First-principles data

When Cs2HgBiF6 (Fm-3m) (at 1 GPa) is calculated with DFT (PBEsol), the mean atomic volume is 21.3 Å^3/atom.

We ran SevenNet-0 (machine-learned potential) on rhombohedral Mg₂GeSiO₆ (R3) and found that its mean atomic volume is 9.6 Å^3/atom.

When tetragonal HfW₂VN₂ (P4mm) (at 4 GPa) is calculated with PET-OMat-S (machine-learned potential), the mean atomic volume is 12.1 Å^3/atom.

When Zr2SiAs (Pmn21) is calculated with PET-MAD-S 1.6 (machine-learned potential), the mean atomic volume is 18.5 Å^3/atom.